DFT results

## tetragonal RuNi (P4/mmm), (110) surface, d_slab = 5.5 Å
DFT-PBE results
work function φ: 4.8 eV

## trigonal SnPb₂Si₃Ge₆ (P31m), neutral Pb vacancy defect (Vac_Pb), relative to the pure elements, supercell of 36 atoms
DFT-r2SCAN results
E_form: 1.2 eV

## orthorhombic Pb₂TiSnO₆ (Amm2), neutral O vacancy defect (Vac_O) (site 4 of 5), relative to the pure elements, supercell of 30 atoms
MS2 results
remark: doubtful: it includes the strain energy of another functional's geometry
E_form: 3.7 eV

## tetragonal Ta₂Nb₃CN₄ (I4/mmm), (110) surface, d_slab = 8.8 Å
DFT-PBEsol results
mean nearest-neighbour distance: 2.146 angstrom
geometric slab thickness excluding atomic radii: 6.957 angstrom
shortest interatomic distance d_min: 2.076 angstrom

## RuB2 (Pmmn), (100) surface, 14.2 Å film
DFT-PBE results
work function φ: 5.0 eV

## hexagonal-diamond germanium, (10-10) surface, 13.9 Å slab, dangling bonds saturated with H
WC results
IP: 4.2 eV

## monoclinic germanium monophosphide (C2/m), 2D slab, 2-layer
r2SCAN+D3(BJ) results
cleaving energy: 0.4 J/m2

## rhombohedral SnZnSe₂ (R3m), 2D slab, 3-layer
DFT (LDA) results
cleaving energy: 0.3 J/m2